Simulation summary

[r2SCAN shifted to the HSE06 gap] F6KLiSn (space group P-31c): onset of direct absorption at 1 per μm = 8.29 eV, calculated onset above band gap = 0.23 eV, onset of direct absorption at 10 per μm = 8.57 eV, direct absorption at 589 nm = 0.00 per μm, efficiency of an ideal solar cell 0.5 μm thick by direct absorption = 0.0 %